Computed values

Formula & Symmetry & Case & Functional & Remark & Result \\
\hline
rhombohedral Ba3 N2 Sb2 Sr3 & R-3m & - & hybrid DFT (HSE06) & - & computed energy gap 0.80 eV \\
tetragonal Ga2 Mn1 & P4/mmm & - & DFT (r2SCAN) & - & volume per atom 16.0 A^3/atom \\
monoclinic Cu2 Ga2 S1 Te3 & C2 & - & a search for surface states (r²SCAN+rVV10) & may differ on a face or cut of like energy & computed energy depth to which empty surface states extend into the bandgap 0.00 eV; computed extent of occupied surface states into the band gap 0.00 eV; computed total in-gap energy width of surface states 0.00 eV \\
orthorhombic N1 O2 Zr6 & Pnnm & lithium interstitial defect (Li$_{i}$) & DFT (r2SCAN) & with one O atom pushed out of its site, with the framework broken & Li binding energy (one added atom) -2.43 eV \\